Simulation summary

Hf5Rh6Pd (space group Immm)
functional: r2SCAN meta-GGA
formation energy per atom: -0.93 eV per atom

Rb2AcUS4 (space group P2/m)
functional: r²SCAN+rVV10
formation energy per atom: -1.96 eV per atom

CsMo2O3(PO4)2 (space group P21/c)
functional: r²SCAN+U
formation energy per atom: -2.29 eV per atom

CaMn2O4 (space group P21/m)
functional: r²SCAN+U
formation energy per atom: -2.43 eV per atom

C5H3Ag2N3O5 (space group P21/c)
functional: r²SCAN+rVV10
formation energy per atom: -0.25 eV per atom

PrRu4As12 (space group Im-3)
functional: r2SCAN meta-GGA
formation energy per atom: -0.53 eV per atom

RuP4 (space group C2/c)
functional: r2SCAN meta-GGA
formation energy per atom: -0.51 eV per atom

YbPdPb (space group P-62m)
functional: r2SCAN meta-GGA
formation energy per atom: -0.74 eV per atom

Ba2Pd6Bi (space group C2/m)
functional: r2SCAN meta-GGA
formation energy per atom: -0.48 eV per atom

C14H16N2S (space group P-1)
functional: r²SCAN+rVV10
formation energy per atom: -0.03 eV per atom

Ru2HfAl (space group P4/mmm)
functional: r2SCAN meta-GGA
formation energy per atom: -0.80 eV per atom

C8H12N2O6 (space group P21/c)
functional: r²SCAN+rVV10
formation energy per atom: -0.52 eV per atom

VPt2Al4 (space group R-3m)
functional: r2SCAN meta-GGA
formation energy per atom: -0.92 eV per atom

Li2Cu2TeO6 (space group C2/m)
functional: r²SCAN+U
formation energy per atom: -1.42 eV per atom

CdAlRhO4 (space group P4122)
functional: r2SCAN meta-GGA
formation energy per atom: -1.90 eV per atom

Nb6WRh (space group Pm-3)
functional: r2SCAN meta-GGA
formation energy per atom: -0.14 eV per atom